Computed values

Calculations on In2GaNpCl6 (R3) with r²SCAN+U yield a Np–Cl nearest-neighbor distance of 2.74 Å, a Ga–Cl nearest-neighbor distance of 2.99 Å and an In–Cl nearest-neighbor distance of 3.04 Å.

Calculations on CuClF4 (P2/c) with r²SCAN+rVV10 yield a Cl–F nearest-neighbor distance of 1.85 Å and a Cu–F nearest-neighbor distance of 1.89 Å.

Calculations on CeCuH4 (Ama2) with DFT (r2SCAN) yield a Cu–H nearest-neighbor distance of 1.62 Å and a Ce–H nearest-neighbor distance of 2.40 Å.

With r²SCAN+rVV10, we obtain for C18H15Cl3PSb (P-1) a C–H nearest-neighbor distance of 1.08 Å, a nearest-neighbour C–C distance of 1.39 Å, a C–P nearest-neighbor distance of 1.80 Å, a Sb–Cl nearest-neighbor distance of 2.39 Å and a H–Cl nearest-neighbor distance of 2.61 Å.

With DFT (r2SCAN), we obtain for CaInAl (P-6m2) an In–Al nearest-neighbor distance of 2.74 Å and a Ca–In nearest-neighbor distance of 3.34 Å.

With DFT (r2SCAN), we obtain for Pt4Ag5 (Cm) a nearest-neighbour Pt–Pt distance of 2.76 Å, a nearest-neighbour Ag–Ag distance of 2.78 Å and a Pt–Ag nearest-neighbor distance of 2.80 Å.

Calculations on La6NiIr3 (P21/m) with DFT (r2SCAN) yield a La–Ir nearest-neighbor distance of 2.80 Å and a La–Ni nearest-neighbor distance of 2.90 Å.

Calculations on CrAlP (I4mm) with DFT (r2SCAN) yield a Cr–P nearest-neighbor distance of 2.38 Å and an Al–P nearest-neighbor distance of 2.50 Å.

Calculations on SrRhBi2 (Immm) with r²SCAN+rVV10 yield a Rh–Bi nearest-neighbor distance of 2.71 Å, a Sr–Bi nearest-neighbor distance of 3.30 Å and a Sr–Rh nearest-neighbor distance of 3.55 Å.

Calculations on VSiAs (P4/nmm) with DFT (r2SCAN) yield a nearest-neighbour Si–Si distance of 2.40 Å, a V–Si nearest-neighbor distance of 2.53 Å and a V–As nearest-neighbor distance of 2.59 Å.

With r²SCAN+U, we obtain for CaFe2O4 (Fd-3m) a Fe–O nearest-neighbor distance of 2.06 Å and a Ca–O nearest-neighbor distance of 2.18 Å.

With DFT (r2SCAN), we obtain for Hf2Co2Sn (P4/mbm) a nearest-neighbour Co–Co distance of 2.41 Å, a Hf–Co nearest-neighbor distance of 2.69 Å and a Co–Sn nearest-neighbor distance of 2.83 Å.

Calculations on Cs2KMn2Br7 (I4/mmm) with r²SCAN+U+rVV10 yield a Mn–Br nearest-neighbor distance of 2.64 Å, a Cs–Br nearest-neighbor distance of 3.60 Å and a K–Br nearest-neighbor distance of 3.67 Å.

Calculations on CuPuF6 (P-1) with DFT (r2SCAN) yield a Cu–F nearest-neighbor distance of 1.92 Å and a Pu–F nearest-neighbor distance of 2.11 Å.

Calculations on ordered RbI0.5Br0.375Cl0.125 (R-3m) with r²SCAN+rVV10 yield a Rb–Cl nearest-neighbor distance of 3.38 Å, a Rb–Br nearest-neighbor distance of 3.43 Å and a Rb–I nearest-neighbor distance of 3.60 Å.

With DFT (r2SCAN), we obtain for Pd2AgZn5 (I4/mmm) a Pd–Zn nearest-neighbor distance of 2.60 Å, an Ag–Zn nearest-neighbor distance of 2.69 Å and a nearest-neighbour Zn–Zn distance of 2.69 Å.

With r²SCAN+rVV10, we obtain for Ac3N3Br (R-3) an Ac–N nearest-neighbor distance of 2.47 Å and an Ac–Br nearest-neighbor distance of 3.46 Å.

With DFT (r2SCAN), we obtain for MoGa12 (Im-3m) a nearest-neighbour Ga–Ga distance of 2.71 Å and a Mo–Ga nearest-neighbor distance of 2.76 Å.

With DFT (r2SCAN), we obtain for Ga2GeSe4 (Cccm) a Ga–Se nearest-neighbor distance of 2.41 Å and a Ge–Se nearest-neighbor distance of 3.05 Å.

Calculations on Mg(ClO4)2·2H2O (C2/m) with r²SCAN+rVV10 yield a H–O nearest-neighbor distance of 0.97 Å, a Cl–O nearest-neighbor distance of 1.43 Å and a Mg–O nearest-neighbor distance of 2.01 Å.

Calculations on BeRe2O8 (P-3m1) with r²SCAN+rVV10 yield a Re–O nearest-neighbor distance of 1.72 Å and a Be–O nearest-neighbor distance of 1.81 Å.

With DFT (r2SCAN), we obtain for Nb6MoSn (Pm-3) a nearest-neighbour Nb–Nb distance of 2.52 Å, a Nb–Mo nearest-neighbor distance of 2.91 Å and a Nb–Sn nearest-neighbor distance of 2.96 Å.

With DFT (r2SCAN), we obtain for WMo2Al8 (C2/m) a Mo–Al nearest-neighbor distance of 2.54 Å, a W–Al nearest-neighbor distance of 2.64 Å and a nearest-neighbour Al–Al distance of 2.65 Å.

With DFT (r2SCAN), we obtain for fcc Y (Fm-3m) a nearest-neighbour Y–Y distance of 3.61 Å.

Calculations on SrAs2 (Pnma) with r²SCAN+rVV10 yield a nearest-neighbour As–As distance of 2.52 Å and a Sr–As nearest-neighbor distance of 3.21 Å.

Calculations on IO2 (P21/c) with r²SCAN+rVV10 yield an I–O nearest-neighbor distance of 1.79 Å.

With DFT (r2SCAN), we obtain for ordered Y4Sn0.5Ge2.5 (I-4) an Y–Ge nearest-neighbor distance of 2.89 Å and an Y–Sn nearest-neighbor distance of 3.01 Å.

Calculations on TaW4Mo5 (P4/mmm) with DFT (r2SCAN) yield a W–Mo nearest-neighbor distance of 2.72 Å and a Ta–Mo nearest-neighbor distance of 2.78 Å.

Calculations on C11H15N5O3S (P21) with r²SCAN+rVV10 yield a H–O nearest-neighbor distance of 0.98 Å, a H–N nearest-neighbor distance of 1.01 Å, a C–H nearest-neighbor distance of 1.08 Å, a C–N nearest-neighbor distance of 1.32 Å, a nearest-neighbour C–C distance of 1.41 Å and a C–O nearest-neighbor distance of 1.41 Å.

With DFT (r2SCAN), we obtain for IrPtZnGa (F-43m) an Ir–Ga nearest-neighbor distance of 2.63 Å, an Ir–Zn nearest-neighbor distance of 2.63 Å and a Pt–Zn nearest-neighbor distance of 2.63 Å.

Calculations on C28H24N2O4S2 (P-1) with r²SCAN+rVV10 yield a H–N nearest-neighbor distance of 1.02 Å, a C–H nearest-neighbor distance of 1.08 Å, a nearest-neighbour C–C distance of 1.21 Å and an O–S nearest-neighbor distance of 1.43 Å.

With DFT (r2SCAN), we obtain for LiGaSi2O6 (C2/c) a Si–O nearest-neighbor distance of 1.60 Å, a Ga–O nearest-neighbor distance of 1.90 Å and a Li–O nearest-neighbor distance of 2.03 Å.